| compound | space group | theory | remark | result |
|---|---|---|---|---|
| I4/mcm Ta2Ni(110) on P63/mmc C(0001) | - | r2SCAN+rVV10 | - | separation work 1.73 J/m^2; shortest interfacial contact distance 2.31 Å; work function difference (Ta₂Ni minus C) -0.308 eV |
| Im-3m Na(110) on I-42d CuAlS2(110) | - | r2SCAN+rVV10 | - | shortest interfacial contact distance 2.69 Å; interface dipole Δ -1.63 eV |
| cubic LiZnN(110) with a rhombohedral B(011̄2) overlayer, fit 2 | - | r2SCAN+rVV10 with HSE06 band edges | - | valence band offset Ev(B) − Ev(LiZnN) 0.979 eV; conduction band offset Ec(B) − Ec(LiZnN) 1.13 eV |
| tetragonal SnO₂(101) with a tetragonal CdAs₂(110) overlayer | - | r2SCAN+rVV10 with HSE06 band edges | - | valence band offset Ev(CdAs₂) − Ev(SnO₂) 2.93 eV; conduction band offset Ec(CdAs₂) − Ec(SnO₂) 0.987 eV |
| cubic Al(111)/rhombohedral TeO₃(0001) interface | - | r2SCAN+rVV10 | - | shortest interfacial contact distance 1.77 Å |
| hexagonal Ru(0001)/rhombohedral Ba₃P₂O₈(0001) interface | - | r2SCAN+rVV10 | - | shortest interfacial contact distance 2.63 Å; interface dipole Δ 3.87 eV |
| tetragonal Ba₂CaWO₆(112) with a rhombohedral GeTe(112̄0) overlayer | - | r2SCAN+rVV10 with HSE06 band edges | - | valence band offset Ev(GeTe) − Ev(Ba₂CaWO₆) 3.76 eV; conduction band offset Ec(GeTe) − Ec(Ba₂CaWO₆) 0.219 eV |
| tetragonal MnIr(110)/cubic BeTe(110) interface | - | r2SCAN+rVV10 | this method failed a lab check: work of separation | separation work 2.16 J/m^2 |
| cubic SrS(100) with a cubic Y₂O₃(110) overlayer | - | r2SCAN+rVV10 with HSE06 band edges | - | valence band offset Ev(Y₂O₃) − Ev(SrS) -1.50 eV; conduction band offset Ec(Y₂O₃) − Ec(SrS) 0.763 eV |
| InP/InₓAl₁₋ₓAs (x = 0.9375) (substrate: InP(001)) | - | HSE06 with spin–orbit coupling | - | conduction band offset Ec(In₀.₉₃₇₅Al₀.₀₆₂₅As) − Ec(InP) -0.383 eV; valence band offset Ev(InP) − Ev(In₀.₉₃₇₅Al₀.₀₆₂₅As) -0.537 eV; theoretical band gap of InP 1.38 eV; theoretical band gap of In₀.₉₃₇₅Al₀.₀₆₂₅As 0.465 eV |
| Mg₂ScO₃ | Immm | r²SCAN | - | first-step magnesium uptake by weight of starting material 274.7 % |
| Fm-3m YSb(100) on Fm-3m Au(111), fit 2 | - | r2SCAN+rVV10 | - | separation work 1.63 J/m^2; shortest interfacial contact distance 2.71 Å; work function difference (YSb minus Au) -1.18 eV |
| Fm-3m ScS(100) on C2/m Ni3Sn4(100) | - | r2SCAN+rVV10 | - | shortest interfacial contact distance 2.08 Å |
| cubic Li₂O(111) with a rhombohedral MgB₉N(0001) overlayer | - | r2SCAN+rVV10 with HSE06 band edges | - | valence band offset Ev(MgB₉N) − Ev(Li₂O) 1.68 eV; conduction band offset Ec(MgB₉N) − Ec(Li₂O) -2.64 eV |
| monoclinic Ga₂O₃(100) with an orthorhombic AlO₂H(100) overlayer | - | r2SCAN+rVV10 with HSE06 band edges | - | valence band offset Ev(AlO₂H) − Ev(Ga₂O₃) -0.924 eV; conduction band offset Ec(AlO₂H) − Ec(Ga₂O₃) 2.76 eV |
| Zr₂Ni₂Si₃ | C2/m | r²SCAN | - | density 5.97 g/cc; decomposition energy (negative if stable) 158 meV/atom; E_coh 5.68 eV/atom; D(EF) 0.49 per eV per atom |